Simulation summary

Task: estimate the MACE-MPA-0 (machine-learned potential) result for a neutral Pb vacancy (VPb) (site 3 of 3) in Pb<sub>6</sub>S<sub>7</sub>Sn (space group Immm) (28-atom cell, from the pure elements).
Answer: ΔE<sub>f</sub> 1.50 eV